First-principles data

Sn4Ga2Mn6Zr (No. 191), double counting: fixed, bands: r2scan, kelvin: 600 by r2SCAN+DMFT at 600 K with a fixed double counting => spectral weight on magnetic ions normalised to the total at the poorer edge of the DMFT energy gap, assigned 0 if there is no gap or a broad band sets it 0.00 %